First-principles data

Al4SSeTe2 [P3m1] (uniaxial strain ε = -1% along [1-100]) was studied in HSE06@PBE, where its calculated minimum direct energy gap equals 2.119 eV.

GeSe4Sn [I-4] (+1.5% (001) biaxial strain) was studied in HSE06@PBE, where its calculated minimum direct energy gap equals 2.212 eV.